First-principles data

When the initial uptake of HfCl4 after the inhibitor (dimethylamino)trimethylsilane (100 Pa; a full layer wherever it stays) on bare Cu(111) vs. monoclinic ZrO<sub>2</sub>(-111) hydroxylated to 4.5 nm⁻² bridging OH (precursor partial pressure 10 Pa) is calculated with transition-state theory on r2SCAN+rVV10 (no better than guessing on published processes) (remark: this method missed its lab check on sticking probabilities; first steps on ideal surfaces, not a film's selectivity; the limits are for a further step that takes 1 s or no time; this approach missed its lab check on selectivity), the lower bound on the uptake rate on Cu(111) relative to that on ZrO<sub>2</sub> at 150 °C, as log10 is 8.2 and the maximum log10 ratio of uptake rates, Cu(111) over ZrO<sub>2</sub>, at 150 °C (upper bound) is 11.2.